DFT results

With LAK, we obtain for tetragonal TlPbBr3 [I4/mcm, tetragonal] (remark: doubtful: it includes the strain energy of another functional's geometry) an energy relative to the Pnma structure of 49.74 meV/atom.